Computed values

The Ge–Mg complex (Ge_Si–Mg_Si) in 4H-SiC [P6₃mc] (on the hexagonal site of Si and the quasi-cubic site of Si, net spin 2 μB at charge 0 and 1 μB at charge -1) was studied in r2SCAN + one-dimensional multiphonon theory with HSE06 coupling (remark: the pair isn't bound at some charges; such values missed their lab check badly, and real capture can be far faster), where its direct multiphonon capture cross-section at 300 K (hole capture at charge -1) equals 2.2e-14 cm².